Computed values

Within PBEsol, Zn9AlGa2 (P-1, no. 2) is found to have an average distance from Ga to its 12 nearest neighbors of 2.784 Å.